Formula	System	Method	Remark	Result
clean Ir(111) surface	surface Ir atom (bonded to 9 Ir, and to N of the adsorbate; 0.2 Å above the adsorbate-free surface's top heavy atom; one of 3 alike) beside intact adsorbed Ta(NtBu)(NEt2)3, areal coverage of 0.63 per square nanometer	PBEsol ΔSCF on r2SCAN+rVV10 geometries	its lab check passed, but had no case like this	Ir 4f7/2 core-level binding energy (CLBE, Fermi-level reference, aligned to one measured peak) 60.62 eV; Ir 4f7/2 relative binding energy (substrate line set to zero) -0.19 eV
hydroxylated α-Al2O3(0001) surface with 15.3 bridging OH groups per nm²	Ir atom (in a molecule with no bond to the surface; bonded to 6 O) of intact adsorbed Ir(acac)3, areal coverage of 0.73 per square nanometer	PBEsol ΔSCF on r2SCAN+rVV10 geometries	its lab check passed, but had no case like this; its calibration, in a metal, may not carry over; less sure for a transition metal in a compound	Ir 4f7/2 core ionization energy (relative to the vacuum level of the surface with no adsorbate, calibrated using one experimental peak) 66.61 eV